DFT results

Formula, Case, Method, Remark, "Zr 3d core-level shift relative to the free ZrF4 molecule (solid BE from E_F, molecular BE from E_vac) [eV]"
monoclinic ZrO2(010) between TiN(001) electrodes with 5.5 more O per nm², Zr atom (bonded to 8 O at 2.00 to 2.63 Å; bonded to the added O; 3.4 Å into the monoclinic ZrO2(010) from the electrode's outer plane) at interstitial O (1.8 Å into the monoclinic ZrO2(010) from the electrode's outer plane) in a stack, LAK ΔSCF on r2SCAN geometries, "atoms' shifts narrowly missed their lab check; one small model of the interface; includes a wider rearrangement of the stack; a final state screened by an electron from the metal, up to 1 eV under the poorly screened one; the oxide's binding energies are probably too high", -8.93